DFT results

Compound  Symmetry  System  Theory  Remark  Result
tetragonal Ta-Nb-Mo compound Ta4NbMo5  No. 123  -  SevenNet-0 (machine-learned potential)  -  formation energy per atom -0.29 eV/atom
monoclinic Cs-Rb-Cd-Pb compound Cs3RbCd2Pb2  No. 6  -  r2SCAN  -  unit-cell edge length a 7.332 Å; length of lattice vector b 7.022 Å; unit-cell edge length c 7.618 Å
TaB2  P-3m1  Al substituting for Ta, 1 in 18  mBEEF  -  electronic DOS in a window of about ±0.4 eV centered on the Fermi energy 0.307 states/eV per atom
TiCrC  R3m  neutral Cr vacancy, 36-atom cell, from the pure elements  HSE06  doubtful: it includes the strain energy of another functional's geometry  defect formation energy 1.03 eV
Ba2NiO4  I4/mmm  (001) surface, 19.3 Å film  PBEsol+DMFT  -  largest paramagnetic-state d-shell local moment at long times 0.198 μ_B; largest instantaneous d-electron local moment 1.240 μ_B; quasiparticle mass renormalisation 1.234
Ta3Pd  Cmmm  (100) surface, 8.6 Å film  HSE06  -  electronic DOS in a window of about ±0.2 eV centered on the Fermi energy 0.743 states/eV per atom
tetragonal Y-Hf-Rh compound YHf2Rh3  No. 123  neutral Rh-on-Hf antisite (RhHf), 24 atoms per supercell, pure elements as reference  r2SCAN  -  defect formation energy 1.77 eV
monoclinic barium copper oxide (Ba2Cu2O3)  No. 12  (100) surface, film thickness 19.4 Å  rVV10  -  electron affinity 1.98 eV
tetragonal zirconium tantalum germanide (Zr2TaGe2)  No. 127  neutral Ge-on-Zr antisite (GeZr), 40 atoms per supercell, pure elements as reference  PET-MAD-S 1.6 (machine-learned potential)  -  defect formation energy 3.44 eV
tetragonal Hf2CN (100)  No. 129  film thickness 4.8 Å  r2SCAN  -  surface energy σ 3.66 J/m^2
Cu7P  Fm-3m  neutral H interstitial, 32-atom cell, Cu-rich  LDA  doubtful: it includes the strain energy of another functional's geometry  defect formation energy 0.07 eV
monoclinic SnMgPAs (010)  No. 9  film thickness 12.7 Å  SevenNet-0+D3(BJ) (machine-learned potential)  -  surface energy σ 0.75 J/m^2
tetragonal Fe6GeSi  No. 123  neutral interstitial C (C_i), 32 atoms per supercell, pure elements as reference  PET-OMat-S (machine-learned potential)  -  defect formation energy 0.51 eV
tetragonal Cr-Rh compound CrRh2  No. 141  -  PBEsol  -  cell volume per atom 13.0 A^3/atom
orthorhombic K3F2Br (100)  No. 71  film thickness 8.5 Å  WC  -  valence band maximum below the vacuum level 4.76 eV
monoclinic cobalt chromium selenide (CoCr2Se4)  No. 12  (001) surface, film thickness 10.9 Å  PBEsol  -  separation of the film's two opposite outermost atomic planes 9.671 Å